| compound | space group | method | DOS within ~0.2 eV of EF [states/eV per atom] |
|---|---|---|---|
| Ag2Al3 | I4/mmm, no. 139 | rSCAN | 0.228 |